First-principles data

Q: What does r2SCAN+rVV10 give for one Mo atom on free-standing monolayer h-BN with a 21.8° tilt boundary of pentagons and heptagons, with B-B bonds (where it lands from below) (remark: this method missed its lab check)?
A: The atom height above the monolayer mid-plane is -2.43 Å.

Q: What does harmonic transition-state theory on r2SCAN+rVV10//rev-vdW-DF2 give for the Langmuir–Hinshelwood step cyclo[C(CHCH3)CHCHCHCH](a) + O(a) → cyclo[C(CHCH2)CHCHCHCH](a) + OH(a) over Ir(211) (remark: the same calculation in rev-vdW-DF2 missed its lab check on barriers)?
A: The log₁₀(k_1/s⁻¹), forward step, per site with θ = 1 for each adsorbed reactant, T = 200 °C is -0.9, the log₁₀(k_1/s⁻¹), forward step, per site with θ = 1 for each adsorbed reactant, T = 300 °C is 1.5, the log₁₀(k_1/s⁻¹), forward step, per site with θ = 1 for each adsorbed reactant, T = 400 °C is 3.3 and the lg(k_rev/s⁻¹) at 300 °C, site-normalised, unit coverages is -1.4.

Q: What does r2SCAN+rVV10//rev-vdW-DF2 give for the reaction Ru(CO)4* → Ru(CO)3* + CO* on Ru(0001) (remark: this method puts whole depositions too far uphill)?
A: The reaction energy relative to isolated adsorbed species, without coadsorbate interactions is -0.46 eV.

Task: estimate the r2SCAN+rVV10 result for tetragonal HfO2:Y,Ta (P42/nmc, 6.25% Y and 6.25% Ta relative to all cations) (polar-phase (001) in-plane lattice, ε_∥ = -2%, this phase in its lowest-energy epitaxial orientation, single quasirandom Hf28Y2Ta2O64 supercell) (remark: this method missed its lab check; the tetragonal cell is distorted, and is tetragonal only on average).
Answer: mean static k value at fixed strain 29.9, static relative permittivity perpendicular to the film (constant strain, fourfold axis normal to the film) 18.7, ε_min^S (static, smallest principal value) 18.6, intermediate principal value of the clamped static dielectric tensor 31.4 and ε_max^S (static, largest principal value) 39.6

Q: What does RPBE give for an ordered alloy formed by replacing 1 out of every 2 Ga atoms with In in GaN (P63mc) (wurtzite, charge-neutral GaInN2 supercell, space group P3m1, In occupying entire (0001) planes)?
A: The average cell edge a reduced to the host unit cell is 3.426 Å and the c_avg (host-cell basis) is 5.601 Å.

Q: What does scalar-relativistic LDA give for an isolated pair of neutral Sb and Te atoms (lowest electronic state found, relative to the separate atoms) (remark: not checked against measurements)?
A: The pair interaction energy at an interatomic distance of 2.4 Å is -3.808 eV.

Q: What does DFT (r2SCAN) give for interstitial hydrogen close to the interface of SiO2 with the (001) face of silicon (model 2) (0.4 Å into Si from interface 2, 2 Si bonds at q = +1, 1 Si bonds at q = -1) (remark: one site in one model; its depth differs with its charge; the same calculation in HSE06 missed its lab check)?
A: The ε(+1/-1) − E_VBM, Si is 0.57 eV.

Task: estimate the DFT (r2SCAN) result for the 14 O atoms (those within 4 Å of the defect) at interstitial H (charge -1; as H on metal; nearest metals Ga at 1.8 Å, Zn at 1.8 Å, Zn at 2.0 Å, Ga at 2.7 Å and In at 3.5 Å) in amorphous phase of InGaZnO4 (270 K/ps quench) (remark: not checked against measurements; a learned potential made the glass; usually not the lowest form at this charge; without the cell's charged background, about 0.2 eV higher per unit of positive charge).
Answer: mean initial-state O 1s core-level shift (CLS) in binding energy vs. the same atoms without the defect -0.13 eV